Computed values

## reaction Ni(tmeda)Cl* + Al(CH3)3Cl* → Ni(tmeda)(CH3)Cl* + Al(CH3)2Cl* on Al-terminated Ni2Al3(10-11), tmeda: tetramethylethylenediamine
harmonic transition-state theory on r2SCAN+rVV10//rev-vdW-DF2 results
remark: the same calculation in rev-vdW-DF2 missed its lab check on barriers
log10 of the forward rate coefficient in s⁻¹ per surface site at 200 °C, for unit coverages of the reactants: -0.8
log10 of the forward rate coefficient in s⁻¹ per surface site at 300 °C, for unit coverages of the reactants: 1.5
log10 of the forward rate coefficient in s⁻¹ per surface site at 400 °C, for unit coverages of the reactants: 3.2

## interstitial hydrogen close to the interface of a-HfO₂ on 1L WSe₂, 0.4 Å into the monolayer WSe2 from interface 2, bonded to 1 O at charge +1, bonded to 2 Hf at charge -1
r2SCAN+rVV10 results
remark: one site in one model; one charge is only metastable; its depth differs with its charge; the same calculation in HSE06 missed its lab check
trap energy above the valence band of 1L WSe₂, +1/-1 transition: 1.54 eV
trap energy above the valence band of 1L WSe₂, 0/-1 transition: -0.05 eV